Computed values

1. Ga5P2As2Sb (space group C2), Si substituting for Ga (next to 2 As and 2 P), 1 in 15: DFT-r2SCAN cell parameter a 12.67 angstrom, cell parameter along the b axis 5.651 angstrom, lattice parameter c 8.991 angstrom, average bond length at the dopant site (4 nearest neighbors) 2.362 angstrom, change in cell volume per atom 0.279 %
2. rock-salt PbSe (space group Fm-3m, #225), silicon dopant on a lead site, 12.5% Si doping: r²SCAN+rVV10 cell parameter a 6.116 angstrom, average bond length at the dopant site (6 nearest neighbors) 2.972 angstrom, change in cell volume per atom -1.538 %
3. scandium iron rhodium boride Sc2FeRh5B2 (space group P4/mbm, #127), tantalum dopant on a scandium site, substituted fraction x = 1/8: DFT-r2SCAN cell parameter a 9.201 angstrom, lattice parameter c 3.088 angstrom, average bond length at the dopant site (15 nearest neighbors) 2.830 angstrom, change in cell volume per atom -0.156 %
4. NiSi2 (space group Fm-3m), Pb substituting for Ni, 1 in 16: DFT-r2SCAN cell parameter a 5.475 angstrom, average bond length at the dopant site (8 nearest neighbors) 2.706 angstrom, change in cell volume per atom 5.402 %
5. La6 Sb5 Se1 (space group C2/m, #12): DFT-r2SCAN cell parameter a 7.953 angstrom, cell parameter along the b axis 13.77 angstrom, lattice parameter c 7.952 angstrom
6. Ir-Rh compound Ir2Rh (space group P4/mmm, #123): DFT-r2SCAN cell parameter a 2.707 angstrom, lattice parameter c 11.49 angstrom, D_calc 19.21 g/cc, average nearest-neighbor distance ⟨d_NN⟩ 2.702 angstrom, closest atom–atom distance 2.699 angstrom
7. ordered W0.4Mo0.6N (space group P-6m2, #187): DFT-r2SCAN cell parameter a 2.860 angstrom, lattice parameter c 14.40 angstrom
8. indium tin gallium fluoride InSnGaF6 (space group P3, #143): rVV10 cell parameter a 5.795 angstrom